Crystal	Symmetry	Case	Functional	Remark	Result
defect chalcopyrite Al2CdS4	-	-	DFT (r2SCAN)	-	heat of formation -1.16 eV atom⁻¹
La6BiO12	R-3	-	DFT (r2SCAN)	-	net magnetic moment μ 0.05 Bohr magnetons per atom
Li2MgSe2	P3m1, No. 156	bands: hse06, direction: fastest, kelvin: 300, field: 100, length: 50	ensemble Monte Carlo (on r2SCAN's valleys corrected by HSE06)	with the atoms held under strain	electron peak velocity v_peak 1.58 10⁷ cm/s; field required for 90% of maximum electron velocity 110 kV/cm; threshold field Eth for peak electron velocity 150 kV/cm; electron drift velocity reduction from E_peak to 2E_peak 24 %; drift velocity of electrons in an electric field of 100 kV/cm 1.28 10⁷ cm/s; average electron energy at 100 kV/cm 0.092 eV
IrS2	P-3m1, No. 164	-	r2SCAN, from the Fermi surface	-	average unscreened plasma frequency 4.20 eV
BiF4H12N3Pb3Te4	P3m1, No. 156	-	optB86b-vdW	-	crystallographic density Dx 5.21 g/cm³; energy relative to the most stable decomposition products 17 meV per atom
F6Mn2Ni	R3, No. 146	-	r2SCAN+U	-	net magnetic moment μ 0.22 Bohr magnetons per atom
O8W3	Cmmm, No. 65	-	r2SCAN+U	-	net magnetic moment μ 0.00 Bohr magnetons per atom
AlTb7	Fm-3m, No. 225	-	DFT (r2SCAN)	4f moments left out	net magnetic moment μ 0.00 Bohr magnetons per atom
TeY	Cmcm, No. 63	-	DFT (r2SCAN)	-	G 28 GPa; elastic modulus 72 GPa
TiWO4	Cmmm	-	r2SCAN+U	-	largest local moment 0.87 μ_B; Js 0.00 T; energy advantage of parallel spin alignment over the best alternative arrangement -91 meV per magnetic atom
MgO4Ta2	Pnnm, No. 58	temperature: 300, grain: 20	hybrid DFT (HSE06)	-	lattice thermal cond. κ_latt ∥ c (T = 300 K, HSE06, Boltzmann eq.) 54.94 W/(m·K)
B2N3Ni2Sm3	I4/mmm, No. 139	-	DFT (r2SCAN)	-	room-temperature resistivity 34.8 uOhm cm